the reaction Ni(tmeda)Cl2* → Ni(tmeda)Cl* + Cl* on Al/Ni-terminated NiAl(110) precovered with 7.3 CH3 per nm², 1.64 nm² cell, tmeda: tetramethylethylenediamine
functional: harmonic transition-state theory on r2SCAN+rVV10//rev-vdW-DF2
remark: the same calculation in rev-vdW-DF2 missed its lab check on clean surfaces' barriers; any barrier to entering the layer is left out; only an estimate, as no saddle converged; may be too fast, as any rise to the separated fragments isn't counted; may be bound too weakly, as this method favours another spin
log₁₀ of the reaction probability per gas-surface collision at 300 °C, without blocking by the layer: -2.5